LiGdMg6Ga8Al8O32 (space group P1) by r2SCAN (remark: the magnetic order is undecided) → largest atomic magnetic moment 6.77 Bohr magnetons, magnetization 0.15 T, energy of the lowest non-ferromagnetic order relative to the ferromagnetic state 0.0 meV per magnetic atom
ThPt63 (space group Fm-3m, no. 225) by r2SCAN (remark: the magnetic order is undecided) → largest atomic magnetic moment 0.30 Bohr magnetons, magnetization 0.16 T, absolute spin polarisation at the Fermi level 17 %, energy of the lowest non-ferromagnetic order relative to the ferromagnetic state 1 meV per magnetic atom
W2CoGa (space group P4/nmm, no. 129) by r2SCAN (remark: the magnetic order is undecided) → largest atomic magnetic moment 1.72 Bohr magnetons, magnetization 0.44 T, absolute spin polarisation at the Fermi level 57 %, energy of the lowest non-ferromagnetic order relative to the ferromagnetic state 4 meV per magnetic atom
Mg3NiV4P16O48 (space group P2) by r2SCAN+U (remark: the magnetic order is undecided) → largest atomic magnetic moment 2.24 Bohr magnetons, magnetization 0.13 T, energy of the lowest non-ferromagnetic order relative to the ferromagnetic state -1 meV per magnetic atom
SmTc2Si2 (space group I4/mmm, no. 139) by r2SCAN (remark: 4f moments left out; the magnetic order is undecided) → largest atomic magnetic moment 0.43 Bohr magnetons, magnetization 0.14 T, absolute spin polarisation at the Fermi level 2 %, energy of the lowest non-ferromagnetic order relative to the ferromagnetic state 2 meV per magnetic atom
Fe2CoNiAs8 (space group P-1, no. 2) by r2SCAN → largest atomic magnetic moment 1.17 Bohr magnetons, magnetization 0.02 T, absolute spin polarisation at the Fermi level 20 %, energy of the lowest non-ferromagnetic order relative to the ferromagnetic state -16 meV per magnetic atom
Ti6IrSi (space group Pm-3) by r2SCAN → largest atomic magnetic moment 0.45 Bohr magnetons, magnetization 0.19 T, absolute spin polarisation at the Fermi level 34 %, energy of the lowest non-ferromagnetic order relative to the ferromagnetic state 11 meV per magnetic atom
MgVSi2O6 (space group C2/c) by r2SCAN → largest atomic magnetic moment 2.16 Bohr magnetons, magnetization 0.00 T, energy of the lowest non-ferromagnetic order relative to the ferromagnetic state -164 meV per magnetic atom
Co2As2O5 (space group C2, no. 5) by r2SCAN+U → largest atomic magnetic moment 2.48 Bohr magnetons, magnetization 0.00 T, energy of the lowest non-ferromagnetic order relative to the ferromagnetic state -47 meV per magnetic atom
Ba2Ca2Ni13 (space group R-3m, no. 166) by r2SCAN (remark: the magnetic order is undecided) → largest atomic magnetic moment 0.58 Bohr magnetons, magnetization 0.22 T, absolute spin polarisation at the Fermi level 59 %, energy of the lowest non-ferromagnetic order relative to the ferromagnetic state 2 meV per magnetic atom
calcite-type YbBO3 by r2SCAN (remark: the magnetic order is undecided) → largest atomic magnetic moment 0.93 Bohr magnetons, magnetization 0.20 T, energy of the lowest non-ferromagnetic order relative to the ferromagnetic state 0.0 meV per magnetic atom
Mn2ZnC (space group P63/mmc, no. 194) by r2SCAN (remark: the magnetic order is undecided) → largest atomic magnetic moment 2.55 Bohr magnetons, magnetization 0.00 T, absolute spin polarisation at the Fermi level 0.00 %, energy of the lowest non-ferromagnetic order relative to the ferromagnetic state -3 meV per magnetic atom
Gd2NH3 (space group I-42d, no. 122) by r2SCAN (remark: the magnetic order is undecided) → largest atomic magnetic moment 6.85 Bohr magnetons, magnetization 2.03 T, energy of the lowest non-ferromagnetic order relative to the ferromagnetic state 0.0 meV per magnetic atom
Mn9Al (space group P4/mmm, no. 123) by r2SCAN (remark: the magnetic order is undecided) → largest atomic magnetic moment 3.86 Bohr magnetons, magnetization 0.29 T, absolute spin polarisation at the Fermi level 16 %
PbMo3O6(PO4)2 (space group P21/m, no. 11) by r2SCAN+U → largest atomic magnetic moment 0.40 Bohr magnetons, magnetization 0.00 T, energy of the lowest non-ferromagnetic order relative to the ferromagnetic state -54 meV per magnetic atom
Fe2PN3 (space group Cmc21) by r2SCAN → largest atomic magnetic moment 3.00 Bohr magnetons, magnetization 0.00 T, energy of the lowest non-ferromagnetic order relative to the ferromagnetic state -130 meV per magnetic atom